{"compound": "Au2CaGeSe2Te2", "space_group": "#5", "method": "r2SCAN", "remark": "doubtful: the cells may differ in a second way, such as a distortion that only some of them made, so their differences needn't come from the stated change", "formation enthalpy [eV/atom]": -0.56}